At the optB88-vdW//rev-vdW-DF2 level, 1,3-cyclohexadiene dissociation (C6H8* → cyclo-CH₂CHCHCHCHCH* + H*) on Ru(101̄1) (chd: 1,3-cyclohexadiene) (remark: not checked against measurements) shows a reaction energy (each species adsorbed separately) of -0.68 eV.
According to rev-vdW-DF2, the reaction chain-C6* → 2 CCC* on Si-terminated NbSi2(10-12) (chain-C6: a chain of bare carbon atoms) (remark: not checked against measurements; the surface itself rearranges) has a reaction energy (each species adsorbed separately) of -0.38 eV.
At the RPBE//r²SCAN+rVV10 level, the reaction HfCl4 → HfCl3* + Cl* on amorphous-like RuO₂ layer on Ru(0001) with 3.8 surface OH per nm² (modelling Ru's native oxide) (1.57 nm² cell) (remark: not checked against measurements; a structure isn't fully relaxed; its electronic state is in doubt; one patch of a glass that a learned potential made) shows a reaction energy (from the separated reactants to the adsorbed products) of 0.19 eV.
At the rev-vdW-DF2 level, SiH₃N(CH₃)₂(a) → SiH₂N(CH₃)₂(a) + H(a) on the W(110) facet (remark: not checked against measurements) shows a reaction energy (each species adsorbed separately) of -0.25 eV.
At the optB88-vdW//rev-vdW-DF2 level, HCHO(a) → CH₂(a) + O(a) on the Mo(321) facet (remark: not checked against measurements) shows a reaction energy (each species adsorbed separately) of -1.30 eV.
At the r²SCAN+rVV10//rev-vdW-DF2 level, the reaction SiH2* → SiH* + H* on Si-terminated ZrSi2(021) (axes c < a < b) (remark: not checked against measurements) shows a reaction energy (each species adsorbed separately) of -0.57 eV.
According to r²SCAN on r²SCAN+rVV10 geometries, the reaction Si-O + HF → Si-F + H-O of one molecule with one Si-O bond in H-containing amorphous SiOCN (11 at.% H, simulated as Si₄₀O₄₀N₁₈C₁₀H₁₄) (at one 1.66 Å bond picked as typical, with the attacked Si bonded to 2 O, 1 N and 1 C, and the leaving O to 2 Si at an angle of 120° to the bond) (remark: the same calculation in r2SCAN+rVV10 missed its lab check on reaction energies; the glass is a bond-switching model; the attacked bond doesn't fully break) has a reaction energy (from the free gas and the empty glass, negative if favourable) of 0.50 eV.
At the optB88-vdW//rev-vdW-DF2 level, the elementary step Ti(CH₃C(CH₃)O)_ad → Ti_ad + CH₃C(CH₃)O_ad on aluminum-terminated Al₃Ti(110) (remark: this method puts whole depositions too far uphill) shows a reaction energy (each species adsorbed separately) of 0.99 eV.
According to r²SCAN+rVV10, the reaction Mo(MeCp)(CO)2(NO) → Mo(CO)2(NO)* + MeCp* (Mo(MeCp)(CO)2(NO) = dicarbonyl(methylcyclopentadienyl)(nitrosyl)molybdenum) on amorphous TiO₂ surface with an OH density of 4.1 nm⁻² (1.46 nm² cell) (remark: not checked against measurements; one patch of a glass that a learned potential made) has a reaction energy (from the separated reactants to the adsorbed products, with the surface annealed) of -0.32 eV.
At the optB88-vdW//rev-vdW-DF2 level, the reaction Ta((CH3)3CNH)(NH2)* → Ta((CH3)3CNH)(NH)* + H* on N-terminated ε-TaN(10-11) (remark: this method puts whole depositions too far uphill) shows a reaction energy (each species adsorbed separately) of -0.97 eV.
According to rev-vdW-DF2//r²SCAN+rVV10, the reaction O-H* + Hf(NMe2)4 → O-Hf(NMe2)3* + HNMe2 (Hf(NMe2)4 = tetrakis(dimethylamido)hafnium) at a full inhibitor layer of bis(dimethylamino)dimethylsilane (bound by SiMe2(NMe2)2 + H* → SiC4H12N* + C2H7N; 1.8 per nm²) on amorphous Al₂O₃ surface with an OH density of 7.2 nm⁻² (1.11 nm² cell) (remark: not checked against measurements; one patch of a glass that a learned potential made; the slab has a lower form) has a reaction energy (from the separated reactants to the adsorbed products) of -0.76 eV and a reaction energy (from the separated reactants to the separated products) of -0.55 eV.
At the RPBE//rev-vdW-DF2 level, the surface reaction TiBr₄* + AlI₂* → AlBrI₂* + TiBr₃* on the Al-terminated γ-TiAl(110) surface (remark: this method puts whole depositions too far uphill; may include the slab's own magnetism) shows a reaction energy (each species adsorbed separately) of 0.16 eV.
According to r²SCAN+rVV10, the reaction N-H* + Ru(C6H6)(chd) → N-Ru(chd)(C6H6·H)* (Ru(C6H6)(chd) = (benzene)(1,3-cyclohexadiene)ruthenium) on (3 NH₂ + 1 NH₃) per 4 top Al atoms on AlN(0001) (1.00 nm² cell) (remark: not checked against measurements; the polar slab has an unscreened field) has a reaction energy (from the separated reactants to the adsorbed products) of 1.97 eV.
At the PBE0-D3(BJ) on r²SCAN+rVV10 geometries level, the reaction B-N + H2 → B-H + H-N of one molecule with one B-N bond in sp²-hybridized amorphous BN (at one 1.51 Å bond picked for a low transition state and for a low product, with the attacked B bonded to 3 N, and the leaving N to 3 B at angles of 105° and 135° to the bond) (remark: the same calculation in r2SCAN+rVV10 missed its lab check on reaction energies; the glass is a bond-switching model) shows a reaction energy (from the free gas and the empty glass, negative if favourable) of -2.68 eV.
According to rev-vdW-DF2 on r²SCAN+rVV10 geometries, the reaction Si-CH3 + H2O → Si-OH + CH4 of one molecule with one Si-CH3 bond in carbon-doped oxide (SiCOH) with two CH3 for every three Si (amorphous Si₂₇C₁₈O₄₅H₅₄ model) (lowest found in a search over such bonds) (remark: the same calculation in r2SCAN+rVV10 missed its lab check on reaction energies; the glass is a bond-switching model) has a reaction energy (from the free gas and the empty glass, with the by-product removed to the gas, negative if favourable) of -1.24 eV.
According to optB88-vdW//r²SCAN+rVV10, the reaction O-H* + HfI4 → O-HfI3* + HI at a full inhibitor layer of trimethoxy(propyl)silane (bound by Si(nPr)(OMe)3 + H* → SiC5H13O2* + CH4O; 2.5 per nm²), less one molecule per cell, on amorphous HfO₂ surface with an OH density of 6.7 nm⁻² (1.19 nm² cell) (remark: not checked against measurements; one patch of a glass that a learned potential made) has a reaction energy (from the separated reactants to the separated products) of -0.66 eV.
At the r²SCAN+rVV10//rev-vdW-DF2 level, HCHO* → HCO* + H* on the Mo/N-terminated β-Mo₂N(001) surface (remark: not checked against measurements) shows a reaction energy (each species adsorbed separately) of -0.04 eV.
At the optB88-vdW//rev-vdW-DF2 level, AlCl₂(a) → AlCl(a) + Cl(a) on RhAl(110)-Al/Rh (remark: this method puts whole depositions too far uphill) shows a reaction energy (each species adsorbed separately) of -0.02 eV.
At the RPBE//r²SCAN+rVV10 level, the etch step ClF3(g) → Cl (on 3 Ir) + 3 F (each on 1 Ir) (ClF3 breaking its Cl-F bond) on bare Ir(111) surface (1.02 nm² cell) (remark: not checked against measurements) shows a reaction energy (from the separated reactants to the product) of -5.36 eV.
According to optB88-vdW//r²SCAN+rVV10, the reaction O-H* + Ru(PhEt)(Et-chd) → O-Ru(PhEt)(Et-chd·H)* (Ru(PhEt)(Et-chd) = (1-ethyl-1,4-cyclohexadiene)(ethylbenzene)ruthenium) at a full inhibitor layer of trimethoxy(propyl)silane (bound by Si(nPr)(OMe)3 + H* → SiC5H13O2* + CH4O; 2.8 per nm²), less one molecule per cell, on amorphous SiO₂ surface with an OH density of 4.1 nm⁻² (1.45 nm² cell) (remark: not checked against measurements; one patch of a glass that a learned potential made; the slab has a lower form) has a reaction energy (from the separated reactants to the adsorbed products) of -0.41 eV.
At the optB88-vdW//rev-vdW-DF2 level, the reaction SiN(CH3)2* + H* → HN(CH3)2* + Si* on Si-terminated MnP-type RhSi(011) (axes b < a < c) (remark: not checked against measurements) shows a reaction energy (each species adsorbed separately) of -0.21 eV.
According to rev-vdW-DF2, the decomposition of adsorbed SiHCH₃ to adsorbed SiCH₃ and adsorbed H on silicon-terminated TiSi(210) (indexed with b < c < a) (remark: not checked against measurements) has a reaction energy (each species adsorbed separately) of 0.36 eV.
According to r²SCAN+rVV10, the reaction N-H* + MoCl5 → N-MoCl4* + HCl at a full inhibitor layer of methanesulfonic acid (bound by MeSO3H + NH2* → CH3SO3* + NH3; 3.4 per nm²) on amorphous Si₃N₄, surface groups: 4.3 NH₂/nm² + 4.3 NH/nm² (1.16 nm² cell) (remark: not checked against measurements; its edge-sharing tetrahedra may be unusually reactive; one patch of a glass that a learned potential made; the slab has a lower form) has a reaction energy (from the separated reactants to the adsorbed products) of -0.44 eV and a reaction energy (from the separated reactants to the separated products) of -0.08 eV.
According to r²SCAN+rVV10//rev-vdW-DF2, the surface reaction MoBr(ads) → Mo(ads) + Br(ads) on Si-terminated Mo₅Si₃(110) (remark: this method puts whole depositions too far uphill) has a reaction energy (each species adsorbed separately) of 0.58 eV.